Calculations on Y2In3Ga3P8 (yttrium indium gallium phosphide) in P3m1, trigonal with PBEsol yield an E_f of -0.42 eV per atom.